DFT results

With PBEsol+SOC, we obtain for a (110) slab of tetragonal MnBiO4 (I4_1/amd) (5.1 Å thick) a magnetic moment of 0.3 μB per atom.
Calculations on a two-dimensional crystal of monoclinic CdMn2Br6 (C2/m) (2-layer stack) with DFT-HSE06 yield a magnetic moment of 1.1 μB per atom.
Calculations on a (100) slab of tetragonal Ti2Au3 (P4/nmm) (10.1 Å thick) with DFT-r2SCAN yield a magnetic moment of 0.2 μB per atom.
With PBEsol+SOC, we obtain for Np2Rh2In (P4/mbm) a magnetic moment of 1.1 μB per atom.
Calculations on a (001) slab of Mn2Zn5 (~10 Å slab cut parallel to {11-23} of the hexagonal parent structure, with Fe occupying the outermost Mn sites) with DFT (LDA) yield a magnetic moment of 0.7 μB per atom.
Calculations on trigonal Sr3HfRu2O9 (P-3m1) with DFT-PBEsol yield a magnetic moment of 0.3 μB per atom.
Calculations on a (110) slab of cubic MoMnFeAl (F-43m) (8.2 Å thick) with DFT-PBEsol yield a magnetic moment of 0.5 μB per atom.
Calculations on a (100) slab of Rh4Ni5 (film thickness ~8 Å, {110}-oriented with respect to the parent cubic axes, Co in place of the outermost Ni) with DFT-PBEsol yield a magnetic moment of 0.8 μB per atom.
With DFT-r2SCAN, we obtain for monoclinic Mn2TiSe4 (Cm) a magnetic moment of 1.4 μB per atom.
With DFT-r2SCAN, we obtain for the (001) surface of Zr2VN2 (C2/m) (11.0 Å film) a magnetic moment of 0.3 μB per atom.
Calculations on monoclinic BaCuCoF6 (C2) with DFT-r2SCAN yield a magnetic moment of 0.4 μB per atom.
Calculations on rhombohedral ScIn2CrO6 (R3) with DFT-HSE06 yield a magnetic moment of 0.3 μB per atom.
Calculations on a (100) slab of tetragonal Fe4Co3 (I4/mmm) (4.2 Å thick) with DFT-HSE06 (remark: doubtful: the cells may be in different spin or electronic states, so their differences needn't come from the stated change) yield a magnetic moment of 2.6 μB per atom.
With DFT-r2SCAN, we obtain for a (100) slab of double perovskite Sr2CoOsO6 (I4/m) (11.0 Å thick) (remark: doubtful) a magnetic moment of 0.4 μB per atom.
With DFT-PBEsol, we obtain for a (110) slab of tetragonal Mn2NiAl3 (P4/mmm) (3.9 Å thick) a magnetic moment of 1.0 μB per atom.
With DFT-PBEsol, we obtain for a (311) slab of cubic Mn3Ge (Pm-3m) (4.3 Å thick) (remark: doubtful) a magnetic moment of 1.2 μB per atom.
Calculations on a (100) slab of tetragonal ZrFe4Si2 (P4_2/mnm) (3.4 Å thick) with DFT-r2SCAN yield a magnetic moment of 1.2 μB per atom.
Calculations on a (10-10) film of CoNiGe (about 11 Å thick (on the ordered crystal's own axes), with Ir for the outermost Co) with DFT-HSE06 yield a magnetic moment of 0.4 μB per atom.
Calculations on a (11-20) slab of rhombohedral CoPd3 (R-3m) (6.7 Å thick) with DFT-r2SCAN yield a magnetic moment of 0.8 μB per atom.
Calculations on the (110) surface of Ru2Co2CuAl5 (P4/mmm) (4.2 Å film) with DFT-r2SCAN (remark: doubtful) yield a magnetic moment of 0.3 μB per atom.
With LAK, we obtain for tetragonal Mn2RhAuSb2 (P-4m2) a magnetic moment of 1.4 μB per atom.
With DFT-HSE06, we obtain for a (001) slab of orthorhombic FeRh2Al8 (Immm) (10.7 Å thick) (remark: not the ground state) a magnetic moment of 0.1 μB per atom.
Calculations on the (0001) surface of BaMn3As3 (P63/m) (6.1 Å film) with DFT-PBEsol yield a magnetic moment of 0.7 μB per atom.
With MS-B86bl, we obtain for a (0001) slab of Sc4Ir2Si (thickness ≈ 15 Å, indices referred to the ordered cell, Ti substituted for the outermost Sc) a magnetic moment of 0.1 μB per atom.